DFT results

[r²SCAN+U] BiFeO4 (bismuth iron oxide) (I41md, no. 109): bulk modulus B0 = 169 GPa